Task: estimate the DFT-LDA result for full-Heusler GaCo2Ti (+3% biaxial strain in the (001) plane).
Answer: near-Fermi-level density of states (DOS, window half-width ≈ 0.2 eV) 0.823 states/eV per atom, mean Fermi speed 2.453 10⁵ m/s, spin polarization ratio near the Fermi energy -0.66 % and maximum site-projected spin moment 0.138 μ_B